Compound, Space group, System, Theory, Remark, Electron affinity [eV]
rhombohedral InGaSe2, R3m, "two-dimensional crystal, 2-layer", PBE+D3(BJ), doubtful, 4.36